Simulation summary

compound, system, method, remark, "energy released on binding a free S atom, with the defect in charge state +2 both before and after [eV]"
an O vacancy with added S near the interface of amorphous SiO2 on amorphous InGaZnO4, 0.8 Å into the amorphous InGaZnO4 from interface 1, DFT-HSE06, one site in one model; a lower structure may be missing; includes a wider rearrangement of the stack; not checked against measurements, 2.12